MnFe2TcO6 (R3), (10-17) surface; r²SCAN+U (remark: may be polar); surface energy: 1.21 J m⁻²
(113) tetragonal Pt<sub>5</sub>Ni<sub>3</sub>Co<sub>8</sub> surface (P4/mmm); r²SCAN; surface energy: 2.03 J m⁻²
(10-13) trigonal Ni<sub>26</sub>La<sub>3</sub> surface (P-3m1); r²SCAN; surface energy: 1.96 J m⁻²
(102) orthorhombic Zn<sub>2</sub>PtSc surface (Pmmn); r²SCAN (remark: perhaps lowered by a distortion); surface energy: 1.38 J m⁻²
(10-1) monoclinic MgCa<sub>2</sub>Li<sub>4</sub>Si<sub>2</sub>N<sub>6</sub> surface (C2/m); r²SCAN; surface energy: 1.16 J m⁻²
(001) monoclinic Mg<sub>2</sub>Si<sub>5</sub>N<sub>8</sub> surface (Cc); r²SCAN (remark: may be polar); surface energy: 2.51 J m⁻²
LiBO2 (Pna21), (100) surface; r²SCAN; surface energy: 0.88 J m⁻²
(311) cubic IrBa<sub>2</sub>NaO<sub>6</sub> surface (Fm-3m); r²SCAN; surface energy: 0.95 J m⁻²
(112) tetragonal BeMn<sub>5</sub>B<sub>2</sub> surface (I4/mcm); r²SCAN; surface energy: 2.60 J m⁻²
(11-20) wurtzite CdTe surface (P6<sub>3</sub>mc); r²SCAN+rVV10; surface energy: 0.34 J m⁻²
(001) monoclinic FeAsTe surface (P2<sub>1</sub>/c); r²SCAN; surface energy: 0.59 J m⁻²
(10-10) hexagonal WO<sub>3</sub> surface (P6<sub>3</sub>); r²SCAN+rVV10; surface energy: 0.75 J m⁻²
(01-11) trigonal FeNb<sub>2</sub> surface (P-3m1); r²SCAN; surface energy: 2.45 J m⁻²
V2FeCo (Fm-3m), (111) surface; r²SCAN+rVV10; surface energy: 3.18 J m⁻²
(011) orthorhombic ZnBaSb<sub>2</sub>Te<sub>5</sub> surface (Cmcm); r²SCAN; surface energy: 0.15 J m⁻²
(NH4)2KSiF7 (P212121), (110) surface; r²SCAN (remark: perhaps lowered by a distortion); surface energy: 0.31 J m⁻²